Rh$_{3}$Sb (I4/mmm, no. 139) was studied in r2SCAN, where its resistivity times mean free path, ρλ (in the basal plane) equals 7.924 10⁻¹⁶ Ω m² and its resistivity times mean free path, ρλ (along c) equals 9.655 10⁻¹⁶ Ω m².
Within PBEsol+D3(BJ), NaK$_{3}$SiCN$_{4}$ (Cm, no. 8) (remark: doubtful: it includes the strain energy of another functional's geometry) is found to have an energy of mixing from K4SiCN4 and Na4SiCN4 in the C2/m structure of 20.95 meV/atom.
RhLaGe (P4/nmm, no. 129) was studied in PET-OMat-S (machine-learned potential), where its formation energy equals -0.87 eV/atom.
Within r²SCAN50, Al$_{2}$Ga$_{2}$BAs$_{5}$ (R3m, no. 160) (+0.5% isotropic strain within the (10$\bar{1}$0) plane) is found to have a theoretical smallest direct gap of 3.044 eV, an energy relative to the unstrained cell of 0.645 meV/atom and a mean in-plane stress, positive in tension of 1.001 GPa.
Within vdW-DF-cx, Zr$_{2}$TeSe$_{6}$ (C2/m, no. 12) is found to have a hole mass (harmonic mean over directions) of 0.694 m_e.
Si2CGe (Pmm2) (-2.25% uniaxial strain along [010], other dimensions held) was studied in PBEsol (remark: doubtful: the k-mesh, or the interpolation on it, may be too coarse), where its shortest distance from Ge to its first shell of neighbours equals 2.053 Å and its longest distance from Ge to its first shell of neighbours equals 2.322 Å.
Zn$_{3}$PdNi$_{2}$ (P4/mmm, no. 123) (cell parameters taken from Rh$_{2}$PdZn$_{3}$) was studied in PBEsol, where its density of states within about 0.2 eV of the Fermi level equals 0.535 states/eV per atom, its Drude plasma energy (mean over directions) equals 5.572 eV, its Drude plasma energy (in the basal plane) equals 5.710 eV, its Drude plasma energy (along c) equals 5.286 eV, its resistivity times mean free path, ρλ (mean over directions) equals 9.070 10⁻¹⁶ Ω m² and its resistivity times mean free path, ρλ (in the basal plane) equals 8.746 10⁻¹⁶ Ω m².
Within HSE06, ZnNaCsO$_{2}$ (C2/c, no. 15) is found to have a theoretical band gap of 3.79 eV.
Sn$_{2}$BaRb$_{2}$Te$_{4}$ (C2/m, no. 12) (cell parameters taken from Cs$_{2}$BaSn$_{2}$Te$_{4}$) was studied in HSE06, where its theoretical band gap equals 1.07 eV.
Within LDA (VWN), In$_{2}$Co (P4/mmm, no. 123) is found to have a density of states within about 0.2 eV of the Fermi level of 0.689 states/eV per atom and a mean Fermi velocity of 4.713 10⁵ m/s.
AlIn$_{3}$Sb$_{4}$ (R3m, no. 160) was studied in r2SCAN, where its theoretical smallest direct gap equals 0.403 eV.
CoAl5 (I4/mcm) was studied in HSE06, where its density of states within about 0.4 eV of the Fermi level equals 0.234 states/eV per atom.
Within r²SCAN+D3(BJ), NbSe$_{3}$S$_{8}$ (C2, no. 5) is found to have a formation energy of -0.11 eV/atom.
Within MACE-MPA-0 (machine-learned potential), Ag$_{3}$Hg$_{2}$ (C2/m, no. 12) is found to have a volume of 19.8 Å³/atom.
Within PBEsol, V$_{2}$Ti$_{2}$CN$_{3}$ (Cmmm, no. 65) is found to have a volume of 9.0 Å³/atom.
Ti$_{4}$Hf$_{2}$C$_{3}$N (C2, no. 5) was studied in PBEsol, where its theoretical band gap equals 0.00 eV.
Within N12, K$_{2}$RbFrOI$_{2}$ (I4mm, no. 107) is found to have a volume of 40.6 Å³/atom.
CdMg7S5Se3 (P3m1) was studied in PBEsol, where its mean electron effective mass equals 0.25 m_e.
Within r2SCAN, Si2CSn (Fmm2) (+3% biaxial strain in the (010) plane) is found to have a longest distance from Sn to its first shell of neighbours of 2.281 Å and a strain normal to the (010) plane of -1.607 %.
CoTi$_{2}$P (Amm2, no. 38) was studied in SCAN+rVV10 (remark: doubtful: it includes the strain energy of another functional's geometry), where its formation energy equals -0.88 eV/atom.
Within HSE06+D3(BJ), monoclinic As2Se3 (P21/c) (-3% uniaxial strain along [001]) is found to have a theoretical band gap of 1.53 eV. As measured, unstrained As2Se3 (monoclinic, P21/c) has an optical gap of 2.0 eV (single crystal, 10 K, direct-transition fit to absorption edge).
Within PBEsol, Mg4ZnO5 (I4/mmm) (+1.2% biaxial strain in the (001) plane) (remark: without LO-TO splitting) is found to have a highest zone-center phonon frequency of 638 cm-1.
Within HSE06, AgIn3Ga2S4Se4 (P-4) is found to have a density of 4.699 g/cm³, a mean distance to the nearest neighbour of 2.421 Å, a lattice constant a of 5.577 Å, a lattice constant c of 11.77 Å, a mean distance from In to its 4 nearest neighbours of 2.532 Å and a mean distance from Ga to its 4 nearest neighbours of 2.368 Å.
Within PET-MAD-S 1.6 (machine-learned potential), Ga$_{2}$B$_{4}$As$_{3}$Sb$_{3}$ (P3m1, no. 156) (remark: without LO-TO splitting) is found to have a highest zone-center phonon frequency of 647 cm-1.
Within r²SCAN+SOC, InAu$_{2}$Hf (P4/mmm, no. 123) is found to have a formation energy of -0.39 eV/atom.
Sr$_{2}$NF (R$\bar{3}$m, no. 166) was studied in r2SCAN (remark: doubtful), where its hole mass (harmonic mean over directions) equals 3.149 m_e.
Within BEEF-vdW, Ru3HgSiGe (I4/mmm) is found to have a density of states within about 0.4 eV of the Fermi level of 0.703 states/eV per atom.
VInO$_{2}$ (R$\bar{3}$m, no. 166) was studied in HSE03, where its theoretical band gap equals 0.00 eV.
La4SnS3 (I4/mmm) was studied in r2SCAN, where its density equals 5.651 g/cm³, its mean distance to the nearest neighbour equals 3.001 Å, its lattice constant a equals 6.103 Å, its lattice constant c equals 12.16 Å and its mean distance from S to its 6 nearest neighbours equals 3.036 Å.
Within r2SCAN, AlIr$_{2}$NbSr (I$\bar{4}$m2, no. 119) is found to have a resistivity times mean free path, ρλ (along c) of 17.36 10⁻¹⁶ Ω m².
Within PET-OMAD-S (machine-learned potential), PdGa (P213) is found to have a bulk modulus of 143 GPa.
PbSe$_{2}$ (Pa$\bar{3}$, no. 205) (+1.2% isotropic strain within the (111) plane) was studied in r2SCAN, where its lowest optical phonon at the zone centre (negative if imaginary) equals 16.59 cm⁻¹.